Simulation summary

At the SevenNet-l3i5 (machine-learned potential) level, tetragonal RhNi4 in I4/m, tetragonal shows a stiffness matrix element C44 of 106.5 GPa, an isotropic Poisson ratio (VRH) of 0.352, a vL (polycrystal) of 5.955 km s⁻¹, a polycrystalline transverse sound velocity of 2.847 km s⁻¹ and a θD from the mean sound velocity of 419.9 K.
At the SevenNet-l3i5 (machine-learned potential) level, tetragonal Co4Ti3 in I4/mmm, tetragonal (remark: doubtful: it relaxed to a cell whose proportions differ from the given one's by over 8%) shows a stiffness matrix element C44 of 78.31 GPa, an isotropic Poisson ratio (VRH) of 0.373, a vL (polycrystal) of 6.633 km s⁻¹, a polycrystalline transverse sound velocity of 2.984 km s⁻¹ and a θD from the mean sound velocity of 427.7 K.
According to EAM (force field), hexagonal Co2Pt3Mo in P-6m2, hexagonal has a stiffness matrix element C44 of 38.97 GPa, an isotropic Poisson ratio (VRH) of 0.400, a vL (polycrystal) of 4.305 km s⁻¹, a polycrystalline transverse sound velocity of 1.761 km s⁻¹ and a θD from the mean sound velocity of 248.4 K.
At the EAM (force field) level, MoAu3 in I4/mmm (remark: doubtful: it relaxed to a cell whose proportions differ from the given one's by over 8%) shows a stiffness matrix element C44 of 44.65 GPa, an isotropic Poisson ratio (VRH) of 0.416, a vL (polycrystal) of 3.410 km s⁻¹, a polycrystalline transverse sound velocity of 1.295 km s⁻¹ and a θD from the mean sound velocity of 169.4 K.
According to SevenNet-l3i5 (machine-learned potential), tetragonal PtNb in P4/nmm, tetragonal has a stiffness matrix element C44 of 31.29 GPa and an isotropic Poisson ratio (VRH) of 0.443.
According to SevenNet-l3i5 (machine-learned potential), tetragonal AgHfSi2 in P4/nmm, tetragonal has a stiffness matrix element C44 of 45.17 GPa, an isotropic Poisson ratio (VRH) of 0.337, a vL (polycrystal) of 4.663 km s⁻¹, a polycrystalline transverse sound velocity of 2.315 km s⁻¹ and a θD from the mean sound velocity of 300.4 K.
According to MACE-MPA-0 (machine-learned potential), tetragonal NbZr4N4 in I4/m, tetragonal (lattice fixed to that of Ti4NbN4) has a stiffness matrix element C44 of 119.2 GPa, an isotropic Poisson ratio (VRH) of 0.346, a vL (polycrystal) of 9.135 km s⁻¹, a polycrystalline transverse sound velocity of 4.428 km s⁻¹ and a θD from the mean sound velocity of 670.1 K.
At the EAM (force field) level, Fe4Pd4Pt5 in I4/m shows a stiffness matrix element C44 of 96.24 GPa, an isotropic Poisson ratio (VRH) of 0.370, a vL (polycrystal) of 4.625 km s⁻¹, a polycrystalline transverse sound velocity of 2.101 km s⁻¹ and a θD from the mean sound velocity of 295.3 K.
At the DFT-PBEsol level, cubic double perovskite OsCdBa2O6 shows a stiffness matrix element C44 of 46.94 GPa, a highest spin magnetic moment among all atomic sites of 0.948 μ_B, an isotropic Poisson ratio (VRH) of 0.325, a vL (polycrystal) of 5.098 km s⁻¹, a polycrystalline transverse sound velocity of 2.597 km s⁻¹ and a θD from the mean sound velocity of 357.8 K.
At the DFT-PBEsol level, cubic Pt7V in Fm-3m, cubic shows a stiffness matrix element C44 of 109.8 GPa, a highest spin magnetic moment among all atomic sites of 1.232 μ_B, an isotropic Poisson ratio (VRH) of 0.353, a vL (polycrystal) of 4.488 km s⁻¹, a polycrystalline transverse sound velocity of 2.140 km s⁻¹ and a θD from the mean sound velocity of 292.1 K.
At the MACE-MPA-0 (machine-learned potential) level, rhombohedral KGdSe2 in R-3m, rhombohedral (lattice fixed to that of GdTlSe2) shows a stiffness matrix element C44 of 18.10 GPa, an isotropic Poisson ratio (VRH) of 0.234, a vL (polycrystal) of 3.555 km s⁻¹, a polycrystalline transverse sound velocity of 2.094 km s⁻¹ and a θD from the mean sound velocity of 221.7 K.
At the PET-OMat-S (machine-learned potential) level, tetragonal Ag3Ni12Fe in P4/mmm, tetragonal shows a stiffness matrix element C44 of 99.90 GPa, an isotropic Poisson ratio (VRH) of 0.315, a vL (polycrystal) of 5.341 km s⁻¹, a polycrystalline transverse sound velocity of 2.777 km s⁻¹ and a θD from the mean sound velocity of 403.5 K.